Relaxed structures from a DFT study of Fe on Al's site in AlAs (F-43m)

They can include metastable forms and reference structures, such as a clean host or a free molecule. Learned potentials proposed many of the starting structures, and made any amorphous part.

A periodic cell (Al127As128Fe, net moment 5 μB), relaxed in HSE06:
256
Lattice="-11.3653 11.3653 11.3653 11.3653 -11.3653 11.3653 11.3653 11.3653 -11.3653" pbc="T T T"
Al 11.365 8.524 -8.524
Al 8.524 11.365 -8.524
As 7.103 7.103 -7.103
As 12.786 7.103 -7.103
As 9.944 9.945 -7.103
As 7.102 12.786 -7.103
Al 5.682 5.683 -5.683
Al 11.364 5.682 -5.682
Al 8.524 8.524 -5.683
Al 5.682 11.365 -5.682
As 7.103 4.262 -4.262
As 12.786 4.262 -4.262
As 4.262 7.103 -4.262
As 9.944 7.103 -4.262
As 7.103 9.944 -4.262
As 4.261 12.786 -4.262
Al 5.682 2.841 -2.841
Al 11.365 2.841 -2.841
Al 17.048 2.841 -2.841
Al 2.841 5.682 -2.841
Al 8.524 5.683 -2.841
Al 14.206 5.683 -2.841
Al 5.682 8.524 -2.841
Al 11.365 8.524 -2.841
Al 2.841 11.365 -2.841
Al 8.524 11.365 -2.841
Al 5.682 14.207 -2.841
Al 2.841 17.048 -2.841
As 1.418 1.418 -1.418
As 7.103 1.421 -1.42
As 12.786 1.421 -1.42
As 18.468 1.42 -1.42
As 4.262 4.263 -1.421
As 9.944 4.262 -1.42
As 15.627 4.262 -1.421
As 1.42 7.103 -1.421
As 7.103 7.103 -1.421
As 12.786 7.103 -1.421
As 4.262 9.944 -1.42
As 9.944 9.945 -1.421
As 1.42 12.786 -1.42
As 7.103 12.786 -1.421
As 4.261 15.627 -1.421
As 1.42 18.469 -1.42
Fe 0 0 -0.001
Al 5.682 0 0
Al 11.365 0 0
Al 17.048 0 0
Al 2.841 2.841 0
Al 8.524 2.841 0
Al 14.206 2.841 0
Al 0 5.682 0
Al 5.683 5.683 0.001
Al 11.365 5.683 0
Al 2.841 8.524 0
Al 8.524 8.524 0
Al 0 11.365 0
Al 5.682 11.365 0
Al 2.841 14.206 0
Al 0 17.048 0
As 1.417 -1.418 1.417
As 7.103 -1.421 1.421
As 12.786 -1.421 1.421
As 18.468 -1.421 1.42
As -1.418 1.418 1.417
As 4.262 1.42 1.421
As 9.944 1.421 1.421
As 15.627 1.42 1.421
As 1.42 4.261 1.421
As 7.103 4.262 1.421
As 12.786 4.262 1.421
As -1.421 7.103 1.421
As 4.262 7.103 1.421
As 9.944 7.103 1.421
As 1.42 9.944 1.421
As 7.103 9.944 1.421
As -1.421 12.786 1.421
As 4.262 12.786 1.421
As 1.42 15.627 1.421
As -1.421 18.469 1.42
Al 5.682 -2.841 2.841
Al 11.365 -2.841 2.841
Al 17.048 -2.841 2.841
Al 2.84 0 2.841
Al 8.524 0 2.842
Al 14.206 0 2.842
Al 0 2.841 2.841
Al 5.682 2.841 2.841
Al 11.365 2.841 2.841
Al 17.048 2.841 2.841
Al -2.841 5.682 2.841
Al 2.841 5.682 2.841
Al 8.524 5.683 2.842
Al 14.207 5.683 2.842
Al 0 8.524 2.842
Al 5.682 8.524 2.842
Al 11.365 8.524 2.841
Al -2.841 11.365 2.841
Al 2.841 11.365 2.841
Al 8.524 11.365 2.841
Al 0 14.206 2.842
Al 5.682 14.207 2.841
Al -2.841 17.048 2.841
Al 2.841 17.048 2.841
As 7.103 -4.262 4.262
As 12.786 -4.262 4.262
As 4.262 -1.421 4.263
As 9.944 -1.421 4.262
As 15.627 -1.421 4.262
As 1.42 1.42 4.262
As 7.103 1.421 4.262
As 12.786 1.421 4.262
As -1.421 4.262 4.263
As 4.261 4.262 4.262
As 9.944 4.262 4.262
As 15.627 4.262 4.262
As -4.262 7.103 4.262
As 1.421 7.103 4.262
As 7.103 7.103 4.262
As 12.786 7.103 4.262
As -1.421 9.944 4.262
As 4.261 9.944 4.262
As 9.944 9.945 4.262
As -4.262 12.786 4.262
As 1.42 12.786 4.262
As 7.103 12.786 4.262
As -1.421 15.627 4.262
As 4.262 15.627 4.262
Al 5.682 -5.683 5.683
Al 11.364 -5.682 5.682
Al 2.841 -2.841 5.682
Al 8.523 -2.841 5.683
Al 14.206 -2.841 5.683
Al 0 0 5.683
Al 5.683 0.001 5.683
Al 11.365 0 5.683
Al -2.841 2.841 5.682
Al 2.841 2.841 5.683
Al 8.524 2.841 5.683
Al 14.206 2.841 5.683
Al -5.683 5.683 5.683
Al 0 5.683 5.683
Al 5.682 5.682 5.683
Al 11.366 5.682 5.682
Al -2.842 8.524 5.683
Al 2.841 8.524 5.683
Al 8.524 8.524 5.683
Al -5.682 11.364 5.682
Al 0 11.365 5.683
Al 5.682 11.366 5.682
Al -2.842 14.206 5.683
Al 2.841 14.207 5.683
As 7.103 -7.104 7.104
As 12.786 -7.103 7.103
As 4.262 -4.262 7.103
As 9.944 -4.262 7.103
As 1.42 -1.421 7.103
As 7.103 -1.421 7.104
As 12.786 -1.421 7.103
As -1.421 1.42 7.103
As 4.261 1.421 7.103
As 9.944 1.421 7.104
As -4.262 4.262 7.103
As 1.42 4.262 7.103
As 7.103 4.262 7.103
As 12.786 4.262 7.104
As -7.104 7.103 7.104
As -1.421 7.103 7.104
As 4.262 7.103 7.103
As 9.944 7.103 7.103
As -4.262 9.944 7.104
As 1.42 9.945 7.104
As 7.102 9.945 7.103
As -7.103 12.786 7.103
As -1.421 12.786 7.104
As 4.262 12.786 7.104
Al 11.365 -8.524 8.524
Al 8.524 -5.683 8.524
Al 5.682 -2.841 8.524
Al 11.365 -2.841 8.524
Al 2.841 0 8.524
Al 8.524 0 8.524
Al -0.001 2.841 8.524
Al 5.682 2.841 8.524
Al 11.365 2.841 8.524
Al -2.842 5.682 8.524
Al 2.841 5.683 8.524
Al 8.524 5.683 8.524
Al -5.683 8.524 8.524
Al 0 8.524 8.524
Al 5.682 8.524 8.524
Al 11.365 8.524 8.524
Al -8.524 11.365 8.524
Al -2.842 11.365 8.524
Al 2.841 11.365 8.524
Al 8.524 11.365 8.524
As 9.945 -7.104 9.945
As 7.103 -4.262 9.944
As 4.262 -1.421 9.945
As 9.944 -1.421 9.945
As 1.42 1.421 9.945
As 7.103 1.421 9.945
As -1.421 4.262 9.945
As 4.261 4.262 9.945
As 9.944 4.262 9.945
As -4.262 7.103 9.945
As 1.42 7.103 9.945
As 7.102 7.102 9.945
As -7.104 9.945 9.945
As -1.421 9.945 9.945
As 4.262 9.944 9.945
As 9.947 9.947 9.948
Al 8.524 -8.524 11.365
Al 5.682 -5.682 11.365
Al 2.841 -2.841 11.365
Al 8.524 -2.842 11.365
Al 0 0 11.365
Al 5.682 0 11.365
Al -2.842 2.841 11.365
Al 2.841 2.841 11.365
Al 8.523 2.841 11.366
Al -5.683 5.682 11.365
Al -0.001 5.683 11.365
Al 5.682 5.682 11.366
Al -8.525 8.524 11.365
Al -2.842 8.524 11.366
Al 2.841 8.524 11.365
Al 8.524 8.524 11.366
As 7.102 -7.103 12.786
As 4.262 -4.262 12.786
As 1.42 -1.421 12.786
As 7.103 -1.421 12.786
As -1.421 1.421 12.786
As 4.262 1.421 12.786
As -4.262 4.262 12.786
As 1.42 4.262 12.786
As 7.103 4.262 12.786
As -7.103 7.103 12.786
As -1.421 7.103 12.786
As 4.262 7.103 12.786
Al 5.682 -2.842 14.207
Al 2.841 0 14.207
Al 0 2.841 14.207
Al 5.682 2.841 14.207
Al -2.842 5.683 14.207
Al 2.841 5.682 14.207
As 4.262 -1.421 15.627
As 1.42 1.421 15.627
As -1.421 4.262 15.627
As 4.262 4.262 15.628
Al 2.841 -2.841 17.048
Al 0 0 17.048
Al -2.841 2.841 17.048
Al 2.841 2.841 17.048
As 1.42 -1.42 18.469
As -1.421 1.42 18.469

A periodic cell (Al127As128Fe, charge -1, net moment 4 μB), relaxed in HSE06:
256
Lattice="-11.3653 11.3653 11.3653 11.3653 -11.3653 11.3653 11.3653 11.3653 -11.3653" pbc="T T T"
Al 8.538 11.393 -8.538
As 7.106 7.105 -7.106
As 9.947 9.945 -7.116
As 7.098 12.785 -7.098
Al 5.686 5.686 -5.686
Al 11.368 5.676 -5.677
Al 8.532 8.532 -5.693
Al 5.681 11.369 -5.682
As 7.105 4.264 -4.263
As 12.786 4.256 -4.256
As 4.264 7.107 -4.264
As 9.944 7.104 -4.265
As 7.105 9.945 -4.265
As 4.259 12.786 -4.259
Al 5.679 2.845 -2.843
Al 11.365 2.838 -2.837
Al 17.058 2.834 -2.833
Al 2.844 5.683 -2.844
Al 8.525 5.685 -2.844
Al 14.209 5.68 -2.84
Al 5.686 8.526 -2.844
Al 11.367 8.525 -2.846
Al 2.839 11.366 -2.84
Al 8.526 11.367 -2.846
Al 5.681 14.208 -2.841
Al 2.834 17.055 -2.834
As 1.428 1.442 -1.428
As 7.098 1.421 -1.42
As 12.788 1.419 -1.418
As 18.481 1.42 -1.418
As 4.273 4.276 -1.42
As 9.943 4.262 -1.42
As 15.63 4.261 -1.421
As 1.42 7.101 -1.42
As 7.109 7.11 -1.421
As 12.785 7.103 -1.422
As 4.262 9.944 -1.421
As 9.947 9.946 -1.423
As 1.419 12.787 -1.42
As 7.104 12.785 -1.422
As 4.261 15.627 -1.421
As 1.42 18.475 -1.42
Fe 0 0 0
Al 5.668 0 0
Al 11.365 0 0
Al 17.062 0 0
Al 2.835 2.839 -0.027
Al 8.519 2.841 -0.002
Al 14.211 2.841 0.002
Al 0 5.671 0
Al 5.688 5.689 -0.003
Al 11.365 5.683 0
Al 2.841 8.521 -0.001
Al 8.528 8.527 0
Al 0 11.365 0
Al 5.683 11.365 0
Al 2.841 14.21 0.002
Al 0 17.059 0
Al 2.835 19.891 0.028
As 7.098 -1.421 1.42
As 12.788 -1.419 1.419
As 18.481 -1.42 1.418
As -1.428 1.441 1.428
As 4.249 1.42 1.418
As 9.942 1.419 1.419
As 15.632 1.421 1.42
As 1.42 4.255 1.42
As 7.1 4.261 1.421
As 12.787 4.262 1.42
As -1.421 7.101 1.421
As 4.261 7.103 1.421
As 9.945 7.103 1.422
As 1.419 9.943 1.42
As 7.104 9.945 1.422
As -1.42 12.787 1.42
As 4.262 12.786 1.421
As 1.42 15.63 1.421
As -1.421 18.475 1.42
As 4.273 18.455 1.42
As 1.428 21.289 1.428
Al 5.679 -2.845 2.843
Al 11.365 -2.838 2.838
Al 17.058 -2.834 2.833
Al 2.827 -0.027 2.828
Al 8.519 -0.002 2.84
Al 14.211 0.002 2.84
Al -0.028 2.839 2.835
Al 5.672 2.834 2.833
Al 11.365 2.838 2.838
Al 17.051 2.845 2.843
Al -2.845 5.683 2.845
Al 2.834 5.676 2.835
Al 8.521 5.68 2.84
Al 14.205 5.685 2.844
Al -0.002 8.521 2.841
Al 5.681 8.523 2.841
Al 11.363 8.525 2.846
Al -2.84 11.366 2.84
Al 2.839 11.365 2.84
Al 8.526 11.364 2.846
Al 0.001 14.21 2.841
Al 5.686 14.204 2.844
Al 2.844 17.048 2.845
Al -2.835 17.055 2.835
Al 0.027 19.892 2.835
As 1.418 1.42 4.249
As 7.105 -4.264 4.264
As 12.786 -4.256 4.256
As 4.267 -1.42 4.267
As 9.943 -1.42 4.261
As 15.63 -1.42 4.26
As 7.1 1.42 4.26
As 12.787 1.42 4.261
As -1.421 4.276 4.273
As 4.259 4.26 4.259
As 9.944 4.256 4.256
As 15.625 4.264 4.264
As -4.265 7.107 4.265
As 1.421 7.103 4.262
As 7.102 7.102 4.261
As 12.786 7.104 4.265
As -1.421 9.944 4.263
As 4.259 9.945 4.259
As 9.945 9.945 4.267
As -4.259 12.786 4.259
As 1.421 12.786 4.263
As 7.105 12.785 4.265
As -1.421 15.627 4.262
As 4.264 15.624 4.265
As 1.42 18.455 4.273
Al 5.686 -5.686 5.686
Al 11.368 -5.676 5.677
Al 2.843 -2.845 5.679
Al 8.524 -2.843 5.684
Al 14.209 -2.839 5.679
Al 0 0 5.668
Al 5.683 -0.003 5.684
Al 11.365 0 5.682
Al -2.843 2.845 5.679
Al 2.833 2.834 5.672
Al 8.521 2.839 5.679
Al 14.206 2.843 5.684
Al -5.686 5.686 5.686
Al -0.003 5.689 5.688
Al 5.679 5.679 5.679
Al 11.362 5.676 5.677
Al -2.844 8.527 5.686
Al 2.84 8.523 5.681
Al 8.522 8.52 5.687
Al -5.682 11.369 5.682
Al 0 11.365 5.684
Al 5.681 11.362 5.682
Al -2.841 14.208 5.681
Al 2.844 14.204 5.686
As 7.106 -7.105 7.106
As 12.785 -7.089 7.092
As 4.263 -4.264 7.105
As 9.944 -4.262 7.104
As 1.42 -1.421 7.098
As 7.106 -1.42 7.106
As 12.786 -1.421 7.103
As -1.42 1.421 7.098
As 4.259 1.42 7.1
As 9.944 1.421 7.103
As -4.264 4.264 7.105
As 1.42 4.261 7.101
As 7.101 4.258 7.101
As 12.786 4.262 7.104
As -7.106 7.105 7.106
As -1.422 7.11 7.109
As 4.26 7.102 7.102
As 9.945 7.089 7.092
As -4.265 9.945 7.106
As 1.422 9.945 7.105
As 7.098 9.945 7.098
As -7.098 12.785 7.098
As -1.422 12.785 7.105
As 4.265 12.785 7.106
Al 11.392 -8.526 8.53
Al 8.53 -5.689 8.531
Al 5.684 -2.843 8.525
Al 11.367 -2.844 8.524
Al 2.839 -0.002 8.519
Al 8.525 0 8.526
Al -0.002 2.841 8.519
Al 5.679 2.839 8.521
Al 11.363 2.844 8.524
Al -2.844 5.685 8.525
Al 2.84 5.68 8.522
Al 8.521 5.683 8.521
Al -5.694 8.532 8.532
Al 0 8.528 8.528
Al 5.686 8.52 8.522
Al 11.337 8.526 8.53
Al 8.538 11.338 8.538
Al -8.538 11.393 8.538
Al -2.847 11.367 8.526
Al 2.846 11.364 8.526
As 9.945 -7.11 9.945
As 7.103 -4.262 9.944
As 4.261 -1.42 9.944
As 9.945 -1.422 9.946
As 1.418 1.419 9.942
As 7.103 1.421 9.945
As -1.421 4.262 9.944
As 4.256 4.256 9.944
As 9.945 4.264 9.945
As -4.265 7.104 9.945
As 1.421 7.103 9.945
As 7.092 7.089 9.945
As -7.116 9.945 9.947
As -1.423 9.946 9.947
As 4.267 9.945 9.945
As 9.937 9.924 9.937
Al 8.53 8.526 11.338
Al 8.53 -8.526 11.393
Al 5.677 -5.676 11.368
Al 2.837 -2.838 11.366
Al 8.524 -2.844 11.367
Al 0 0 11.365
Al 5.681 0 11.365
Al -2.838 2.838 11.366
Al 2.837 2.838 11.365
Al 8.524 2.844 11.364
Al -5.678 5.676 11.368
Al 0 5.683 11.365
Al 5.677 5.676 11.363
Al -2.846 8.525 11.367
Al 2.846 8.524 11.364
As 7.092 -7.089 12.786
As 4.256 -4.256 12.787
As 1.418 -1.419 12.788
As 7.103 -1.421 12.786
As -1.419 1.419 12.788
As 4.26 1.42 12.787
As -4.256 4.256 12.787
As 1.42 4.262 12.787
As 7.103 4.262 12.786
As -1.422 7.103 12.786
As 4.265 7.104 12.786
Al 5.679 -2.839 14.21
Al 2.839 0.002 14.212
Al 0.001 2.841 14.211
Al 5.684 2.843 14.206
Al -2.84 5.68 14.209
Al 2.844 5.685 14.205
As 4.259 -1.42 15.631
As 1.42 1.421 15.633
As -1.421 4.261 15.63
As 4.263 4.264 15.626
Al 2.833 -2.834 17.059
Al 0 0 17.063
Al -2.834 2.834 17.059
Al 2.843 2.845 17.052
As 1.418 -1.42 18.481
As -1.418 1.42 18.481

A periodic cell (Al127As128Fe, net moment 5 μB), relaxed in DD-r2SCAN (12.1% exact exchange):
256
Lattice="-11.335 11.335 11.335 11.335 -11.335 11.335 11.335 11.335 -11.335" pbc="T T T"
Al 11.334 8.502 -8.502
Al 8.502 11.334 -8.502
As 7.084 7.084 -7.084
As 12.751 7.084 -7.084
As 9.918 9.918 -7.084
As 7.084 12.752 -7.084
Al 5.667 5.667 -5.667
Al 11.334 5.667 -5.667
Al 8.501 8.501 -5.667
Al 5.667 11.334 -5.667
As 7.083 4.25 -4.25
As 12.751 4.251 -4.25
As 4.25 7.084 -4.25
As 9.917 7.084 -4.25
As 7.084 9.918 -4.25
As 4.25 12.752 -4.251
Al 5.666 2.833 -2.833
Al 11.334 2.834 -2.834
Al 17.002 2.834 -2.833
Al 2.833 5.667 -2.833
Al 8.5 5.667 -2.834
Al 14.168 5.668 -2.834
Al 5.667 8.501 -2.834
Al 11.334 8.501 -2.834
Al 2.833 11.335 -2.834
Al 8.501 11.335 -2.834
Al 5.667 14.168 -2.834
Al 2.833 17.003 -2.833
As 1.412 1.412 -1.412
As 7.084 1.417 -1.417
As 12.751 1.417 -1.417
As 18.419 1.417 -1.416
As 4.25 4.251 -1.416
As 9.917 4.251 -1.417
As 15.585 4.251 -1.417
As 1.416 7.085 -1.417
As 7.084 7.084 -1.417
As 12.751 7.084 -1.417
As 4.25 9.918 -1.417
As 9.917 9.918 -1.417
As 1.416 12.752 -1.417
As 7.084 12.752 -1.417
As 4.25 15.586 -1.417
As 1.416 18.419 -1.417
Fe -0.001 0 0.001
Al 5.667 0 0
Al 11.334 0 0
Al 17.002 0 0
Al 2.832 2.833 0.001
Al 8.5 2.834 0
Al 14.168 2.834 0
Al -0.001 5.668 0
Al 5.667 5.668 0.001
Al 11.334 5.667 0
Al 2.833 8.501 0
Al 8.501 8.501 0
Al -0.001 11.335 0
Al 5.667 11.335 0
Al 2.833 14.169 0
Al -0.001 17.003 0
As 1.412 -1.413 1.413
As 7.084 -1.417 1.417
As 12.751 -1.417 1.417
As 18.419 -1.417 1.417
As -1.413 1.413 1.413
As 4.25 1.417 1.417
As 9.917 1.417 1.417
As 15.585 1.417 1.417
As 1.416 4.251 1.417
As 7.084 4.251 1.417
As 12.751 4.25 1.417
As -1.417 7.085 1.417
As 4.25 7.085 1.417
As 9.917 7.084 1.417
As 1.416 9.918 1.417
As 7.084 9.918 1.417
As -1.417 12.752 1.417
As 4.25 12.752 1.417
As 1.416 15.586 1.417
As -1.417 18.419 1.417
Al 5.666 -2.833 2.834
Al 11.334 -2.834 2.834
Al 17.002 -2.834 2.834
Al 2.832 0.001 2.833
Al 8.501 0 2.834
Al 14.168 0 2.834
Al 0 2.833 2.833
Al 5.667 2.834 2.834
Al 11.335 2.834 2.834
Al 17.002 2.833 2.834
Al -2.834 5.667 2.834
Al 2.833 5.668 2.834
Al 8.501 5.668 2.834
Al 14.168 5.667 2.834
Al -0.001 8.501 2.834
Al 5.667 8.501 2.834
Al 11.334 8.501 2.834
Al -2.834 11.335 2.834
Al 2.833 11.335 2.834
Al 8.5 11.335 2.834
Al -0.001 14.169 2.834
Al 5.667 14.169 2.834
Al -2.834 17.003 2.834
Al 2.833 17.003 2.834
As 7.083 -4.25 4.251
As 12.751 -4.251 4.251
As 4.25 -1.417 4.251
As 9.918 -1.417 4.251
As 15.585 -1.417 4.251
As 1.416 1.417 4.251
As 7.084 1.417 4.251
As 12.751 1.417 4.251
As -1.417 4.251 4.251
As 4.25 4.251 4.251
As 9.918 4.251 4.251
As 15.586 4.25 4.251
As -4.251 7.084 4.251
As 1.416 7.085 4.251
As 7.084 7.085 4.251
As 12.752 7.084 4.251
As -1.418 9.918 4.251
As 4.25 9.918 4.251
As 9.918 9.918 4.251
As -4.251 12.752 4.251
As 1.416 12.752 4.251
As 7.084 12.752 4.251
As -1.418 15.585 4.251
As 4.25 15.586 4.251
Al 5.667 -5.667 5.668
Al 11.333 -5.667 5.667
Al 2.833 -2.833 5.667
Al 8.5 -2.834 5.667
Al 14.168 -2.834 5.668
Al 0 0 5.668
Al 5.667 0.001 5.668
Al 11.334 0 5.668
Al -2.834 2.833 5.667
Al 2.833 2.834 5.668
Al 8.501 2.834 5.668
Al 14.169 2.834 5.667
Al -5.668 5.667 5.668
Al 0 5.668 5.668
Al 5.667 5.668 5.668
Al 11.335 5.667 5.667
Al -2.834 8.501 5.668
Al 2.833 8.501 5.668
Al 8.501 8.502 5.668
Al -5.668 11.334 5.668
Al -0.001 11.335 5.668
Al 5.667 11.336 5.668
Al -2.835 14.169 5.668
Al 2.833 14.169 5.668
As 7.084 -7.084 7.085
As 12.751 -7.084 7.085
As 4.25 -4.25 7.084
As 9.917 -4.25 7.085
As 1.416 -1.417 7.085
As 7.084 -1.417 7.084
As 12.751 -1.417 7.084
As -1.417 1.417 7.085
As 4.25 1.417 7.085
As 9.918 1.417 7.084
As -4.251 4.25 7.084
As 1.417 4.251 7.085
As 7.084 4.251 7.085
As 12.752 4.25 7.084
As -7.085 7.084 7.084
As -1.417 7.084 7.085
As 4.25 7.085 7.085
As 9.918 7.084 7.084
As -4.251 9.918 7.085
As 1.416 9.918 7.084
As 7.084 9.918 7.085
As -7.085 12.751 7.085
As -1.418 12.752 7.084
As 4.25 12.752 7.085
Al 11.334 -8.502 8.503
Al 8.501 -5.668 8.502
Al 5.667 -2.834 8.501
Al 11.334 -2.834 8.501
Al 2.833 0 8.501
Al 8.501 0 8.501
Al 0 2.834 8.502
Al 5.667 2.834 8.501
Al 11.334 2.834 8.501
Al -2.834 5.667 8.501
Al 2.833 5.668 8.502
Al 8.501 5.668 8.502
Al -5.668 8.501 8.502
Al 0 8.501 8.502
Al 5.667 8.502 8.502
Al 11.335 8.502 8.503
Al -8.503 11.335 8.503
Al -2.835 11.335 8.501
Al 2.833 11.335 8.501
Al 8.502 11.335 8.503
As 9.917 -7.084 9.919
As 7.084 -4.25 9.918
As 4.25 -1.417 9.918
As 9.917 -1.417 9.918
As 1.416 1.417 9.918
As 7.084 1.417 9.918
As -1.417 4.25 9.919
As 4.25 4.251 9.918
As 9.918 4.251 9.918
As -4.251 7.084 9.918
As 1.416 7.084 9.918
As 7.084 7.084 9.919
As -7.085 9.918 9.919
As -1.418 9.918 9.918
As 4.25 9.918 9.918
As 9.922 9.922 9.923
Al 8.502 -8.502 11.335
Al 5.667 -5.667 11.335
Al 2.833 -2.834 11.335
Al 8.501 -2.834 11.335
Al -0.001 0 11.335
Al 5.667 0 11.335
Al -2.834 2.834 11.335
Al 2.833 2.834 11.335
Al 8.501 2.834 11.335
Al -5.668 5.667 11.334
Al 0 5.667 11.335
Al 5.667 5.667 11.336
Al -8.503 8.502 11.335
Al -2.834 8.501 11.335
Al 2.833 8.501 11.335
Al 8.502 8.502 11.336
As 7.084 -7.084 12.752
As 4.25 -4.251 12.752
As 1.416 -1.417 12.752
As 7.084 -1.417 12.752
As -1.418 1.417 12.752
As 4.25 1.417 12.752
As -4.251 4.251 12.752
As 1.416 4.25 12.752
As 7.084 4.25 12.752
As -7.085 7.084 12.752
As -1.418 7.084 12.752
As 4.25 7.084 12.752
Al 5.667 -2.834 14.169
Al 2.833 0 14.169
Al -0.001 2.834 14.169
Al 5.667 2.834 14.169
Al -2.835 5.668 14.169
Al 2.833 5.667 14.169
As 4.25 -1.417 15.586
As 1.416 1.417 15.586
As -1.418 4.25 15.586
As 4.25 4.25 15.586
Al 2.833 -2.834 17.003
Al -0.001 0 17.003
Al -2.834 2.834 17.003
Al 2.833 2.833 17.003
As 1.416 -1.417 18.42
As -1.417 1.417 18.42
